crystal & symmetry & system & method & bulk modulus B [GPa] & experimental value \\
\hline
Hg2SSe & Cm & - & PET-OMAD-S (machine-learned potential) & 53 & - \\
SbTe & Fm-3m & initial structure: R-3m & PBE+D3(BJ) & 58 & - \\
wurtzite InN & P63mc & - & r2SCAN+rVV10 & 143 & bulk modulus 125.5 GPa (wurtzite, fitted with unusually high pressure derivative 12.7, angle-dispersive X-ray diffraction) \\
Cd6HgTe7 & R3m & - & PET-OMat-S (machine-learned potential) & 34 & - \\